Compound, Space group, Method, Enthalpy of formation [eV atom⁻¹]
Sr2Zn4Ga3Sn, P-4m2, r2SCAN, -0.39